Computed values

r²SCAN+D4 run on (013)-oriented orthorhombic LiSbS2 surface (Pnma) finished: surface energy γ = 0.37 J m⁻²
r2SCAN run on (112)-oriented tetragonal Ag7CuP8N16 surface (P-4) (remark: may be polar) finished: surface energy γ = 1.60 J m⁻²
r2SCAN run on (010)-oriented orthorhombic BaHf2N3 surface (Cmcm) finished: surface energy γ = 0.51 J m⁻²
r2SCAN run on La2BiO2 (Cmme), (101) surface finished: surface energy γ = 0.71 J m⁻²
r2SCAN run on (101)-oriented monoclinic Zn2(NH2)F3 surface (P2_1) finished: surface energy γ = 0.40 J m⁻²
r²SCAN+rVV10 run on orthorhombic niobyl phosphate (NbO(PO4)) (P2_12_12_1), (011) face (remark: perhaps lowered by a distortion) finished: surface energy γ = 1.02 J m⁻²
r2SCAN run on (-111)-oriented triclinic LiCu5Mg3Zn4Al4Se16 surface (P1) finished: surface energy γ = 0.48 J m⁻²
PBEsol run on CuZr2N2S2 (P2/m), (001) surface finished: surface energy γ = 0.33 J m⁻²
r2SCAN run on SrHfTeO6 (P312), (10-11) surface (remark: may be polar) finished: surface energy γ = 1.03 J m⁻²
r²SCAN+rVV10 run on InAlN2 (Pna21), (320) surface finished: surface energy γ = 2.14 J m⁻²
r2SCAN run on HfTi2O6 (P-31m), (10-12) surface finished: surface energy γ = 1.09 J m⁻²
r²SCAN+rVV10 run on Mg34SiTe36 (P-4m2), (111) surface (remark: may be polar) finished: surface energy γ = 0.54 J m⁻²
r2SCAN run on (041)-oriented orthorhombic Sc5Ir4Ga surface (Cmmm) finished: surface energy γ = 1.95 J m⁻²
r2SCAN run on (011)-oriented orthorhombic Zr35TiNi11BiN12 surface (Pmm2), no spin finished: surface energy γ = 1.86 J m⁻²
r²SCAN+rVV10 run on (0001)-oriented rhombohedral RaB2O4 surface (R3c) finished: surface energy γ = 0.44 J m⁻²
r2SCAN run on (001)-oriented tetragonal Mn17Ge3As4 surface (P4mm) finished: surface energy γ = 0.86 J m⁻²